compound; symmetry; case; theory; calculated energy band gap [eV]
Mg3Hg2ZnS6; P3m1; -; DFT-HSE06; 1.6
Sr2ScO3Cl; P4/nmm; uniaxial [110] strain of +3%; r2SCAN+D3(BJ)-ATM; 4.6